First-principles data

Calculations on TaCu₂Zn₃ [P4/mmm] with vdW-DF2 yield an atomic volume of 15.3 A^3/atom.
With HSE06+D3, we obtain for As₂Se₃ (arsenic selenide) [R3̄m] a lattice constant a of 3.742 Å, a length of lattice vector c of 28.18 Å, a mass per unit volume of 5.636 g/cm^3, an average nearest-neighbor distance ⟨dNN⟩ of 2.633 Å, a shortest Se nearest-neighbour distance of 2.597 Å and a maximum distance from Se to its first-shell neighbors of 2.774 Å. In the lab, As2Se3 (amorphous, glass) shows a density of 4.64 g/cm³.
With PBEsol, we obtain for YWN₃ [Pm] (+2.4% biaxial strain in the (001) plane) an atomic volume of 15.4 A^3/atom.
With r2SCAN, we obtain for Ti4Mo3Pt [Pmmm] a mass per unit volume of 8.985 g/cm^3, an average nearest-neighbor distance ⟨dNN⟩ of 2.694 Å, a lattice constant a of 3.167 Å, a unit-cell edge length b of 4.494 Å, a length of lattice vector c of 8.756 Å and a ⟨dNN⟩ (Pt site, 8-fold coordination) of 2.735 Å.
With r2SCAN, we obtain for Rh₃Ir [Pm3̄m] a computed band gap of 0.00 eV.
Calculations on MgNb₂O₂F₈ [C2/m] with rVV10 yield a bulk elastic modulus of 24 GPa.
With QSGW, we obtain for ZnTe (zinc telluride) a computed band gap of 2.93 eV. When it is measured, the band gap is 2.3 eV (300 K).
With PET-MAD-S 1.6 (machine-learned potential), we obtain for CsCl-type iron monosilicide (+2% biaxial strain in the (001) plane) an atomic volume of 10.4 A^3/atom.